Calculated properties

At the r²SCAN level, Cu-site Pt (PtCu) in AuCuGa2O4 [P-6m2, #187] (1 out of 4) shows a total spin moment per cell of 1 μB and a maximum spin magnetic moment on a single atom of 0.221 μB.
According to PBEsol, a neutral Cd self-interstitial (Cd_i) in Cd3SSe2 [P6_3mc, #186] (simulation box of 48 atoms) (remark: doubtful) has a total spin moment per cell of 0.211 μB and a maximum spin magnetic moment on a single atom of 0.055 μB.
According to PBEsol, Mn-site Pt (PtMn) in H2MnPCO6 [C2/m, #12] (1 out of 4) has a total spin moment per cell of 17 μB and a maximum spin magnetic moment on a single atom of 4.343 μB.
At the PBEsol level, a neutral Cd vacancy (site 1 of 3) in Cd3ZnS4 [R3m] (32-atom cell) (remark: doubtful: the moment doesn't fit the electron count, so bands are partly filled on this k-mesh) shows a total spin moment per cell of 1.206 μB and a maximum spin magnetic moment on a single atom of 0.211 μB.
According to PBEsol, Ti-site In (InTi) in geikielite (MgTiO3) (1 out of 8) has a total spin moment per cell of 1 μB and a maximum spin magnetic moment on a single atom of 0.134 μB.
According to N12, Fe substituting for Mn in Mg3MnO4 [Cmmm] (1 in 8) has a total spin moment per cell of 1 μB and a maximum spin magnetic moment on a single atom of 4.331 μB.
At the rSCAN level, P substituting for O (site 4 of 4) in CsBiNb2O7 [Pmc21] (1 in 28) shows a total spin moment per cell of 1 μB and a maximum spin magnetic moment on a single atom of 0.311 μB.
According to SCAN+rVV10, a neutral Cu interstitial in In2Al4P5Sb [P3m1] (36-atom cell) (remark: doubtful) has a total spin moment per cell of 1 μB.
According to PBEsol, a neutral vacant Pt site (VPt) (next to 2 Co, 8 Pt and 2 Sn) in CoPt6Sn [P4/mmm, #123] (simulation box of 32 atoms) (remark: doubtful) has a total spin moment per cell of 0.445 μB.
At the r²SCAN level, Na-site Hg (HgNa) (site 2 of 2) in Na2SrSnI6 [R3, #146] (1 out of 6) shows a total spin moment per cell of 1 μB and a maximum spin magnetic moment on a single atom of 0.410 μB.
According to r²SCAN, a neutral vacant O site (VO) (site 1 of 5) in Ba2OsHO6 [Cm, #8] (simulation box of 30 atoms) (remark: not the ground state) has a total spin moment per cell of 3 μB and a maximum spin magnetic moment on a single atom of 0.435 μB.
According to r²SCAN, a neutral interstitial H atom (H_i) in BaTiO3 [C2/m, #12] (simulation box of 30 atoms) has a total spin moment per cell of 1 μB and a maximum spin magnetic moment on a single atom of 0.483 μB.